Computed values

compound; space group; method; result
Rb3CuF7; P4/mbm; r2SCAN meta-GGA; "Drude plasma frequency 0.44 eV; vF,rms 0.44 ×10⁵ m/s; ρ·λ 152 ×10⁻¹⁶ Ω m²; smallest intraband plasma frequency 0.13 eV; ħω_p (max) 0.53 eV; ρ × λ (best axis) 112 ×10⁻¹⁶ Ω m²"
BaNiN3 (barium nickel nitride); C2/m, no. 12; r2SCAN meta-GGA; "E above hull 55 meV atom⁻¹; cohesive energy 4.57 eV atom⁻¹; ρ 4.12 g cm⁻³"
ThBi2O4Se; P4/mmm, no. 123; r2SCAN meta-GGA; E_form -2.19 eV atom⁻¹
Mg2Pt3Si5 (magnesium platinum silicide); Cmc2_1, no. 36; r2SCAN meta-GGA; "avg. Bader charge (Mg) 1.67 e; avg. Bader charge (Pt) -2.10 e; avg. Bader charge (Si) 0.59 e"